1. oxygen on Al(111), after 1000 L of O2 at 250 K: kinetic Monte Carlo on the mean of r²SCAN and BEEF-vdW (remark: a bulk oxide is more stable) O coverage 1 ML
2. O/Rh(111) (ε = -2%, 10 L O2 dosed at 370 K): kinetic Monte Carlo on the mean of r²SCAN and BEEF-vdW O coverage 0.34 ML
3. chemisorbed O on 1 ML Mo/W(110) after dosing 30 L of O2 at 200 K: kinetic Monte Carlo on the mean of r²SCAN and BEEF-vdW O coverage 0.98 ML
4. copper (111) surface with adsorbed O from an O2 exposure of 1000 × 10⁻⁶ Torr·s at 250 K: kinetic Monte Carlo on the mean of r²SCAN and BEEF-vdW (remark: a bulk oxide is more stable; a saddle wasn't confirmed) O coverage 0.25 ML